DFT results

Crystal & Symmetry & System & Theory & Result \\
\hline
D019 NbCo3 & - & (0001) slab, t_film = 4.1 Å & DFT-PBE & DOS within ~0.2 eV of E_F 2.005 states/eV per atom \\
HfZr3Pt4Ge4 & #215 & - & DFT-r2SCAN & computed E_g 1.38 eV \\